At the DFT (r2SCAN) level, the (221) face of Au5Ag3 (Cmmm) shows a WF of 4.86 eV.
According to DFT (r2SCAN), Sn2ZnO5 (Cmcm) has a ΔHf of -1.73 eV atom⁻¹.
According to DFT (r2SCAN), WTiY2O8 (I-4) has a net magnetization of 0.00 Bohr magnetons per atom.
At the DFT (r2SCAN) level, the (110) face of Pt2BaAs2 (I4/mmm) shows a γ_surf of 0.66 J/m².
According to DFT (r2SCAN), Fe17Mn12 (I-43m) (transition: Curie) has a magnetic disordering energy of 134 meV per spin, a retention of local moment size upon spin disordering of 96 % and a pressure of the spin-disordered paramagnetic state relative to the magnetically ordered state of -1.2 GPa.
At the DFT (r2SCAN) level, GaIrZr4 (P4/mcc) shows an average volume per atom of 20.5 Å3/atom.
At the DFT (r2SCAN) level, the (10-12) surface of Ir3Zn2Si (P-3m1) shows a WF of 5.13 eV.
In the lab, ZnLi2GeS4 (β, monoclinic, Pc) shows a band gap of 3.49 eV. According to hybrid DFT (HSE06), ZnLi2GeS4 (I-42m) has a theoretical band gap of 3.37 eV.
At the DFT (r2SCAN) level, the (001) face of Te2O5 (P21) shows an ionisation energy of 7.42 eV.
At the DFT (r2SCAN) level, the (10-10) face of Rh3CaB2 (P6/mmm) shows a WF of 2.86 eV.
At the the RPA on formation and cohesion (on r²SCAN's orbitals) level, VTaC (P3m1) shows a RPA-calculated E_form of -0.56 eV atom⁻¹.
According to r²SCAN+rVV10, BaMnGeS4 (Fdd2) has a bulk modulus K of 39 GPa.
Experiment gives GeSe2 (phase not stated) a formation enthalpy of -90 kJ/mol (298 K). At the rev-vdW-DF2 level, GeSe2 (Ibam) shows a ΔHf of -0.17 eV atom⁻¹.
According to DFT (r2SCAN), the (11-21) face of GaNiHf (P-62m) (spin polarization neglected) has a γ_surf of 1.97 J/m².
At the DFT (r2SCAN) level, the (015) face of Cu2PdTi2 (Immm) shows a γ_surf of 1.84 J/m².
According to DFT (r2SCAN), NiTa (R-3m) has an average volume per atom of 13.9 Å3/atom.
At the hybrid DFT (HSE06) level, Sr3As2O8 (R-3m) shows a theoretical direct gap Eg^dir of 6.21 eV.
Measurements on Ge (Fd-3m) find a density of 5.33 g/cm³ (cubic, 298 K) and a cohesive energy of 3.85 eV per atom (diamond structure, single crystal). According to r²SCAN+rVV10, diamond-cubic Ge has a crystal density of 5.34 g/cc and an atomization energy per atom of 4.06 eV atom⁻¹.
At the DFT (r2SCAN) level, Cr2Te3 (P-31c) shows a bulk modulus K of 45 GPa.
According to DFT (r2SCAN), Li3BN2 (I41/amd) has a net magnetization of 0.00 Bohr magnetons per atom.
At the r²SCAN+DMFT at 600 K, paramagnetic level, Ir2SrO6 (P-31m) shows a m*/m_band (DMFT) of 1.47, a Sommerfeld coefficient γ per formula unit from DMFT of 46.4 mJ/(mol K²), an instantaneous local moment (DFT+DMFT) of 1.551 μB, a long-time μ_loc (DMFT) of 0.55 μB and an Eg (DMFT, paramagnetic) of 0.0 eV.
At the DFT (r2SCAN) level, VTiN (P4/nmm) shows a theoretical band gap of 0.00 eV.
In experiments on Fe2O3 (R-3c), the ordered moment is 4.9 μB (hematite, for Fe, bulk) and the saturation magnetisation is 0.003 T (α, 298 K, canted antiferromagnet, weak moment). At the DFT (r2SCAN) level, α-Fe2O3 shows a largest atom-resolved magnetic moment of 3.70 μB, a volume magnetization μ0M of 0.00 T and a ferromagnetic stabilization energy relative to the lowest competing magnetic order of -398 meV per magnetic atom.
According to DFT (r2SCAN), ZrAl3-type Pd3In (I4/mmm) has a net magnetization of 0.00 Bohr magnetons per atom.